Simulation summary

With DFT (PBEsol), we obtain for Hf4CoSi [I422] a formation energy per atom of -0.50 eV/atom.